compound; case; method; remark; Ga 2p binding energy shift scatter (1σ, 16 sites where the selected atom is Ga) [eV]
InGaZnO4 (amorphous, low density, 4.75 g/cm³); "nearest metal to an H on metal at an O vacancy holding one H (charge -1; with two electrons trapped on metals)"; LAK ΔSCF on r2SCAN geometries; "not checked against measurements; a learned potential made the glass; most sites may ionize in a larger cell; some sites include a lasting rearrangement of the glass; most sites are probably less stable than at charge +1"; 0.27